DFT results

At the r2SCAN+rVV10 level, the reaction SiH4(g) → SiH3* + H* (dissociative adsorption) at the two atoms of one dimer (bare Si and bare Si) on clean Si(001)-(2×1) surface (cell cross-section 2.36 nm² parallel to the surface) shows a TS distance between the two Si atoms that become bonded of 2.80 Å, a R(H-Si) in the transition-state geometry, new bond of 1.61 Å, a TS bond length of the Si–H bond that is cleaved of 1.72 Å and a lower bound on the imaginary mode frequency at the first-order saddle point of 170 cm-1.